Calculated properties

We ran DFT-PBE on Li₃Al₂ (R-3m, No. 166) and found that its formation energy is -0.2 eV per atom. When KTiBr₃ (Pnma, No. 62) is calculated with r2SCAN+rVV10, the density is 3.71 g/cm³, the energy above competing phases is -1 meV/atom and the cohesive energy is 3.67 eV/atom.